{"formula": "orthorhombic BiPO4", "sg": "No. 63", "case": "(001) face, 10.8 Å thin film", "xc": "r2SCAN", "electron affinity [eV]": 3.14}
{"formula": "WSe2", "case": "2D sheet", "xc": "HSE06", "electron affinity [eV]": 3.46}
{"formula": "wurtzite InSb", "sg": "P63mc", "case": "(11-20) surface, 9.4 Å film", "xc": "PW91", "electron affinity [eV]": 3.58, "expt.": "InSb (phase not stated): electron affinity 4.59 eV (77 K)"}
{"formula": "Ga2SeS", "sg": "R3m", "case": "sheet, 3 layers", "xc": "r2SCAN+rVV10", "remark": "doubtful", "electron affinity [eV]": 3.70}
{"formula": "InGa3Te4", "case": "2D sheet", "xc": "r2SCAN", "electron affinity [eV]": 3.85}
{"formula": "orthorhombic InGa2As3", "sg": "No. 44", "case": "(010) face, 12.5 Å thin film", "xc": "PBE+D3", "electron affinity [eV]": 3.96}
{"formula": "2H-CuInO2", "case": "(11-20) face, 4.9 Å thin film", "xc": "LDA", "electron affinity [eV]": 4.58}
{"formula": "monoclinic Sn7ZnO8", "sg": "No. 8", "case": "2D sheet, 1-layer", "xc": "HSE06@PBE", "remark": "doubtful", "electron affinity [eV]": 2.43}
{"formula": "BiSbSe2Te", "case": "2D sheet", "xc": "r2SCAN", "electron affinity [eV]": 4.72}
{"formula": "2H-LiNbS2", "case": "(11-20) face, 6.7 Å thin film", "xc": "PBEsol", "electron affinity [eV]": 3.93}
{"formula": "Hf4S4TeSe3", "case": "2D sheet", "xc": "HSE06", "electron affinity [eV]": 4.89}
{"formula": "Bi2Se3", "case": "sheet", "xc": "HSE06", "electron affinity [eV]": 4.88}
{"formula": "α-quartz GeO2", "sg": "No. 154", "case": "(0001) face, 11.4 Å thin film", "xc": "r2SCAN", "electron affinity [eV]": 4.71}
{"formula": "ZrTiSeS2O3", "case": "2D sheet", "xc": "PBEsol", "electron affinity [eV]": 4.55}
{"formula": "InTe", "sg": "P63/mmc", "case": "sheet, 1 layer", "xc": "PBE+D3(BJ)", "electron affinity [eV]": 3.87}
{"formula": "cubic AlN", "sg": "No. 216", "case": "(110) face, 7.7 Å thin film", "xc": "PBEsol", "electron affinity [eV]": 3.23, "expt.": "AlN (wurtzite, P63mc): electron affinity 1.9 eV (298 K)"}
{"formula": "Na4SnS4", "sg": "P-421c", "case": "(001) surface, 10.5 Å film", "xc": "PBE", "electron affinity [eV]": 3.81}
{"formula": "Cd2HgS2Se", "sg": "P3m1", "case": "(11-20) surface, 8.6 Å film", "xc": "PBE", "electron affinity [eV]": 4.57}
{"formula": "AlAs", "case": "(110) face, 8.1 Å thin film", "xc": "PBEsol", "electron affinity [eV]": 4.34, "expt.": "AlAs (F-43m): electron affinity 3.5 eV (300 K)"}
{"formula": "trigonal Cs2PtC2", "sg": "No. 164", "case": "(11-20) face, 5.6 Å thin film", "xc": "HSE06@PBE", "electron affinity [eV]": 0.61}
{"formula": "In2PSb", "case": "(11-20) film, about 9 Å thick ({110} on the underlying cubic axes), with As for the outermost Sb", "xc": "PBEsol", "electron affinity [eV]": 4.09}
{"formula": "orthorhombic TiSnS4", "sg": "No. 74", "case": "(110) face, 7.5 Å thin film", "xc": "PBE", "electron affinity [eV]": 5.44}
{"formula": "monoclinic MgZn3O4", "sg": "No. 8", "case": "(010) face, 8.1 Å thin film", "xc": "PBEsol", "electron affinity [eV]": 4.17}
{"formula": "BiSb", "sg": "P21/m", "case": "(010) surface, 11.2 Å film", "xc": "PBE", "electron affinity [eV]": 4.31}
{"formula": "trigonal CSi3", "sg": "No. 156", "case": "(11-20) face, 6.7 Å thin film", "xc": "LDA", "electron affinity [eV]": 4.61}
{"formula": "Hf2N2O", "sg": "I4/mmm", "case": "(101) surface, 7.4 Å film", "xc": "TPSS", "electron affinity [eV]": 2.26}
{"formula": "LiCl", "case": "(10-10) slab, approximately 14 Å thick, with Br on the outermost Cl sites", "xc": "HSE06@PBE", "electron affinity [eV]": 1.76}
{"formula": "Hf2SnS6", "case": "sheet", "xc": "RPBE", "electron affinity [eV]": 5.26}
{"formula": "hexagonal GaTe", "case": "2D sheet, 1-layer", "xc": "PBE+D3(BJ)", "electron affinity [eV]": 3.80}
{"formula": "Sb4S3Te3", "case": "sheet", "xc": "PBE", "remark": "doubtful", "electron affinity [eV]": 4.19}
{"formula": "c-BN", "case": "(110) face, 3.8 Å thin film", "xc": "PBE", "electron affinity [eV]": 5.75, "expt.": "BN (cubic, F-43m): electron affinity -0.3 eV"}
{"formula": "rhombohedral InAlSe3", "sg": "No. 161", "case": "(11-20) face, 13.3 Å thin film", "xc": "PBE", "electron affinity [eV]": 5.00}